{"compound": "Cr4Se5S3", "space_group": "Cm", "method": "LDA", "remark": "doubtful: it includes the strain energy of another functional's geometry", "CrS2–CrSe2 mixing energy (P63/mmc endmembers as reference) [meV per atom]": 1.031}